When the reaction SnI* + F* + HI(g) → SnI2* + HF(g) at a top Sn atom (originally bonded to 6 F) on SnF4(001) (1.65 nm² cell) is calculated with RPBE//r2SCAN+rVV10 (remark: not checked against measurements; a state may be metastable), the reaction energy ΔE for taking up the ligand is 0.59 eV.
We ran HSE06-D3(BJ)//r2SCAN+rVV10 on the reaction Mg(CH3COO)* + F* + CH3COOH(g) → Mg(CH3COO)2* + HF(g) at a top Mg atom (originally bonded to 5 F) on MgF₂ (110) (lateral cell area of 1.58 nm²) (remark: not checked against measurements; a state may be metastable) and found that its reaction energy ΔE for taking up the ligand is 0.12 eV.
When the reaction Ca* + CO(g) → Ca(CO)* at a top Ca atom (originally bonded to 7 F) on CaF2(111) (1.52 nm² cell) is calculated with RPBE//r2SCAN+rVV10 (remark: not checked against measurements), the reaction energy ΔE for taking up the ligand is 0.00 eV.
When the reaction La(tfac)* + F* + Htfac(g) → La(tfac)2* + HF(g) (tfac = trifluoroacetylacetonate) at a top La atom (originally bonded to 9 F) on LaF₃ (0001) (lateral cell area of 1.33 nm²) is calculated with rev-vdW-DF2//r2SCAN+rVV10 (remark: not checked against measurements; a state may be metastable), the reaction energy ΔE for taking up the ligand is 0.14 eV.
We ran rev-vdW-DF2//r2SCAN+rVV10 on the reaction Zr(tfac)2* + F* + Htfac(g) → Zr(tfac)3* + HF(g) (tfac = trifluoroacetylacetonate) at the added Zr atom (originally bonded to 6 F) on (100) surface of β-ZrF₄ with one ZrF₄ unit added (lateral cell area of 1.54 nm²) (remark: not checked against measurements; crowded by its periodic images) and found that its reaction energy ΔE for taking up the ligand is 0.03 eV.
We ran rev-vdW-DF2//r2SCAN+rVV10 on the reaction Co(CH3)* + F* + CH4(g) → Co(CH3)2* + HF(g) at a top Co atom (originally bonded to 5 F) on CoF₂ (110) (lateral cell area of 1.25 nm²) (remark: not checked against measurements; its electronic state is in doubt) and found that its reaction energy ΔE for taking up the ligand is 2.34 eV.
When the reaction Al* + F* + Htfac(g) → Al(tfac)* + HF(g) (tfac = trifluoroacetylacetonate) at a top Al atom (originally bonded to 5 F) on α-AlF₃(01-12) at its fivefold-coordinated site (lateral cell area of 1.92 nm²) is calculated with RPBE//r2SCAN+rVV10 (remark: not checked against measurements), the reaction energy ΔE for taking up the ligand is 0.13 eV.
When the reaction Al(NH2)2* + F* + NH3(g) → Al(NH2)3* + HF(g) at a top Al atom (originally bonded to 3 O and 3 F) on fluorinated α-phase Al₂O₃(0001) with 15.3 F per square nanometre (lateral cell area of 1.37 nm²) is calculated with r2SCAN+rVV10 (remark: not checked against measurements; a state may be metastable), the reaction energy ΔE for taking up the ligand is 1.07 eV.
We ran ωB97M-V//r2SCAN+rVV10 on the reaction Sr* + PMe3(g) → Sr(PMe3)* at a top Sr atom (originally bonded to 7 F) on SrF2(111) (1.29 nm² cell) (remark: not checked against measurements) and found that its reaction energy ΔE for taking up the ligand is -0.53 eV.
We ran ωB97M-V//r2SCAN+rVV10 on the reaction Ti(tfac)3* + Htfac(g) → Ti(tfac)4* + H* (on O) (tfac = trifluoroacetylacetonate) at a top Ti atom (originally bonded to 5 O) on clean anatase TiO₂(101) (lateral cell area of 1.55 nm²) (remark: not checked against measurements; a state may be metastable; crowded by its periodic images) and found that its reaction energy ΔE for taking up the ligand is -1.31 eV.
When the reaction Hf(SCH3)* + F* + CH3SH(g) → Hf(SCH3)2* + HF(g) at a top Hf atom (originally bonded to 6 F; already out on the surface, 6.3 Å from its lattice site) on fluorinated (-111) facet of m-HfO₂ carrying 18.3 F per square nanometre (with surface reconstruction, 1.31 nm² surface cell) is calculated with ωB97M-V//r2SCAN+rVV10 (remark: not checked against measurements; includes a rearrangement of the surface; the surface has many rebuilt forms, and lower ones may exist; the surface is metastable, as it has a lower form), the reaction energy ΔE for taking up the ligand is -0.11 eV.
When the reaction Sn* + NH3(g) → Sn(NH3)* at a top Sn atom (originally bonded to 5 O and 1 F) on fluorinated rutile SnO2(110), with 9.3 F per nm² (1.29 nm² cell) is calculated with r2SCAN+rVV10 (remark: not checked against measurements; a state may be metastable; sensitive to the slab's thickness), the reaction energy ΔE for taking up the ligand is -1.06 eV.